Computed values

With HSEsol, we obtain for CuGaSe2 (P3m1) a calculated energy band gap of 0.00 eV. Experiment gives CuGaSe2 (chalcopyrite, I-42d) a band gap of 1.7 eV (298 K).